Calculated properties

Task: estimate the HISS result for a (010) slab of Cs$_{2}$AgCuO$_{4}$ [Amm2] (10.4 Å thick).
Answer: electron affinity 1.91 eV

Q: What does DFT-LDA give for a (110) slab of Na$_{3}$BiO$_{4}$ [P2/c] (8.5 Å thick) (remark: doubtful: the cell's symmetry or starting geometry may have kept it from a lower structure)?
A: The electron affinity is 4.58 eV.

Q: What does r2SCAN+D3(BJ) give for an atomically thin sheet of MoSeTe [Pnnm] (3 monolayers)?
A: The electron affinity is 3.95 eV.

Q: What does HISS give for an atomically thin sheet of SnGeO$_{3}$ [R-3] (1-layer)?
A: The electron affinity is 1.46 eV.

Task: estimate the HSE result for a (001) slab of CuSnBiSe$_{3}$ [P2$_{1}$/m] (8.8 Å thick).
Answer: electron affinity 3.84 eV

Task: estimate the r²SCAN result for a (11-20) thin film of Rb$_{2}$YScS$_{4}$ (≈8 Å thick, Rb → K substitution at the outermost Rb sites).
Answer: electron affinity 2.27 eV

Task: estimate the TPSS result for a (010) slab of GaAl$_{4}$P$_{4}$As [Imm2] (9.7 Å thick).
Answer: electron affinity 4.46 eV

Task: estimate the GGA-PBEsol result for the (110) surface of Fr2KAlCl6 [Fm-3m] (11.2 Å film).
Answer: electron affinity 2.31 eV

Task: estimate the PBE0@PBE result for a (110) slab of beta-cristobalite-type germania [I-42d] (5.4 Å thick).
Answer: electron affinity 4.73 eV

Q: What does HSE give for the (010) surface of Cd4HgSe2Te3 [R3m] (6.7 Å film)?
A: The electron affinity is 3.75 eV.

Q: What does GGA-PBEsol give for the (100) surface of YSc4N5 [C2/m] (9.3 Å film)?
A: The electron affinity is 3.20 eV.

Q: What does GGA-PBEsol give for a (100) slab of sodium tetraiodoaluminate [I-4] (10.7 Å thick)?
A: The electron affinity is 2.67 eV.

Q: What does HSE give for a (11-20) slab of PbSn$_{2}$S$_{3}$ [P-3m1] (4.1 Å thick)?
A: The electron affinity is 3.14 eV.

Q: What does r2SCAN+rVV10+SOC give for the (100) surface of Tl2HSBr [P21/m] (18.0 Å film)?
A: The electron affinity is 3.19 eV.

Q: What does HSE give for a (100) slab of Pb$_{2}$SeTe [Pmn2$_{1}$] (6.8 Å thick)?
A: The electron affinity is 3.90 eV.

Q: What does SOGGA give for a (010) slab of CuCdAlTe$_{3}$ [Cm] (6.5 Å thick)?
A: The electron affinity is 4.03 eV.

Q: What does HSE give for a (11-20) slab of CdInPS [R3m] (6.2 Å thick)?
A: The electron affinity is 3.80 eV.

Task: estimate the HSE result for a (010) slab of BaCuSbSe$_{3}$ [P2$_{1}$/m] (4.1 Å thick).
Answer: electron affinity 2.53 eV

Task: estimate the GGA-PBEsol result for the (100) surface of Hg2ZnO3 [Cmc21] (15.8 Å film).
Answer: electron affinity 5.07 eV

Q: What does r2SCAN+D3(BJ) give for a (100) slab of Zn$_{5}$S$_{4}$Te [I-4] (4.3 Å thick)?
A: The electron affinity is 3.80 eV.

Task: estimate the r2SCAN+SOC result for a (110) slab of chalcopyrite zinc tin nitride (10.0 Å thick).
Answer: electron affinity 4.90 eV

Q: What does r2SCAN+rVV10 give for a (001) slab of Sr$_{2}$SnS$_{3}$ [C2/c] (7.9 Å thick)?
A: The electron affinity is 1.48 eV.

Q: What does DFT-LDA give for a (010) slab of CaMgF$_{4}$ [C2/c] (10.8 Å thick)?
A: The electron affinity is 3.34 eV.

Task: estimate the r²SCAN result for a (110) slab of In$_{2}$SnSe [I-42d] (4.5 Å thick).
Answer: electron affinity 3.65 eV